DFT results

When FeRh3Ga4 [P4/mmm, No. 123] is calculated with r²SCAN, the shortest Fe–Ga bond length is 2.57 angstrom and the shortest Rh–Ga bond length is 2.58 angstrom.
We ran r2SCAN+rVV10 on Cs4As2O5 [Cm, No. 8] and found that its shortest As–O bond length is 1.73 angstrom and its shortest Cs–O bond length is 2.90 angstrom.
We ran r²SCAN on CuRhSe4 [C2/m] and found that its shortest Cu–Se bond length is 2.33 angstrom and its shortest Rh–Se bond length is 2.44 angstrom.
We ran r2SCAN+rVV10 on Bi2CuS3 [P-1, No. 2] and found that its shortest Cu–S bond length is 2.20 angstrom and its shortest Bi–S bond length is 2.64 angstrom.
We ran r²SCAN on Na3PuO4(O2) [P21/c] and found that its minimum O–O interatomic distance is 1.46 angstrom, its shortest Pu–O bond length is 1.86 angstrom and its shortest Na–O bond length is 2.32 angstrom.
We ran r²SCAN on CaSc2Co9 [R-3m] and found that its minimum Co–Co interatomic distance is 2.40 angstrom, its shortest Sc–Co bond length is 2.82 angstrom and its shortest Ca–Co bond length is 2.86 angstrom.
We ran r²SCAN on Na2Mg3Cl8 [R-3m, No. 166] and found that its shortest Mg–Cl bond length is 2.51 angstrom and its shortest Na–Cl bond length is 2.79 angstrom.
We ran r²SCAN on gamma-Ga [Cmcm, No. 63] and found that its minimum Ga–Ga interatomic distance is 2.56 angstrom.
When Sr2SiS4 [Pnma, No. 62] is calculated with r2SCAN+rVV10, the shortest Si–S bond length is 2.12 angstrom and the shortest Sr–S bond length is 2.90 angstrom.
When Tl2Ag2UTe4 [C2/m, No. 12] is calculated with r2SCAN+rVV10, the shortest Ag–Te bond length is 2.79 angstrom, the shortest U–Te bond length is 3.07 angstrom and the shortest Tl–Te bond length is 3.41 angstrom.
When C16H36Cu2F12N6O4P2 [P-1, No. 2] is calculated with r2SCAN+rVV10, the shortest N–H bond length is 1.02 angstrom, the shortest H–C bond length is 1.09 angstrom, the shortest C–O bond length is 1.23 angstrom, the shortest P–F bond length is 1.61 angstrom and the shortest Cu–O bond length is 1.99 angstrom.
We ran r²SCAN on CsCl-type DyCd and found that its shortest Dy–Cd bond length is 3.22 angstrom.
We ran r2SCAN+U on Ni3Pa2O8 [C2/m] and found that its shortest Ni–O bond length is 1.96 angstrom and its shortest Pa–O bond length is 2.10 angstrom.
We ran r²SCAN on LaHfTa3O11 [C2, No. 5] and found that its shortest Ta–O bond length is 1.93 angstrom, its shortest Hf–O bond length is 2.05 angstrom and its shortest La–O bond length is 2.44 angstrom.
When FeBO3 [P6_3/mmc, No. 194] is calculated with r2SCAN+U, the shortest B–O bond length is 1.37 angstrom and the shortest Fe–O bond length is 2.01 angstrom.
When Fr2CoF6 [Fm-3m, No. 225] is calculated with r2SCAN+U, the shortest Co–F bond length is 1.79 angstrom and the shortest Fr–F bond length is 3.26 angstrom.
When Na2SrNpCl8 [P2/m, No. 10] is calculated with r2SCAN+rVV10, the shortest Np–Cl bond length is 2.60 angstrom, the shortest Na–Cl bond length is 2.68 angstrom and the shortest Sr–Cl bond length is 2.76 angstrom.
We ran r2SCAN+rVV10 on K3LaU2S6 [C2/m, No. 12] and found that its shortest U–S bond length is 2.83 angstrom, its shortest La–S bond length is 2.90 angstrom and its shortest K–S bond length is 3.17 angstrom.
We ran r2SCAN+rVV10 on C8H6F3N5O2 [P-1, No. 2] and found that its shortest H–N bond length is 1.05 angstrom, its shortest C–H bond length is 1.08 angstrom, its shortest C–O bond length is 1.25 angstrom, its minimum N–N interatomic distance is 1.31 angstrom, its shortest C–N bond length is 1.33 angstrom and its shortest C–F bond length is 1.34 angstrom.
We ran r2SCAN+rVV10 on RbK3In2I6 [C2/m, No. 12] and found that its shortest K–I bond length is 3.45 angstrom, its shortest In–I bond length is 3.47 angstrom and its shortest Rb–I bond length is 3.58 angstrom.
We ran r²SCAN on Sc6PdPt5 [Cmmm, No. 65] and found that its shortest Sc–Pt bond length is 2.80 angstrom and its shortest Sc–Pd bond length is 2.85 angstrom.
When Na6ZnCl8 [Fm-3m, No. 225] is calculated with r²SCAN, the shortest Zn–Cl bond length is 2.50 angstrom and the shortest Na–Cl bond length is 2.78 angstrom.
We ran r²SCAN on Cs3Cr2O8H [C2/c] and found that its shortest O–H bond length is 1.21 angstrom, its shortest Cr–O bond length is 1.62 angstrom and its shortest Cs–O bond length is 3.05 angstrom.
When Mg3Ru3Ga2B [P-62m, No. 189] is calculated with r²SCAN, the shortest Ru–B bond length is 2.30 angstrom, the shortest Mg–B bond length is 2.53 angstrom and the shortest Ru–Ga bond length is 2.60 angstrom.